{"formula": "Mo (110), bare", "case": "Mo(CO)6 adsorbed on a full inhibitor layer of aniline (bound by aniline → C6H6N* + ½ H2; 2.6 per nm²), less one molecule per cell,, surface cell area 1.54 nm²", "xc": "r2SCAN+rVV10", "closest approach of the molecule's O to any surface Mo atom [Å]": 2.25, "vertical distance of the precursor's Mo above the undisturbed layer's highest heavy atom [Å]": 2.7, "net Bader charge of the adsorbed molecule [e]": -0.29}